Simulation summary

Calculations on the reaction Mo(CH2CHCH2)Cp(CO)2* + H* → MoCp(CO)2* + CH3CHCH2* on Mo(110) precovered with 4.6 H per nm² (1.75 nm² cell) with rev-vdW-DF2 (remark: a lower path, on which other bonds change too, may exist; the barrier may be too low, as DFT didn't follow the whole path; DFT didn't follow the whole path) yield a length of the breaking Mo-C bond in the transition state of 2.58 Å, a C-H bond length in the transition state (forming bond) of 1.57 Å, a ν_imag of the transition state (magnitude, slab frozen) of 1111 cm⁻¹, a net Bader charge on the adsorbate in the activated complex of -2.81 e and a ZPE correction to the forward barrier of -0.01 eV.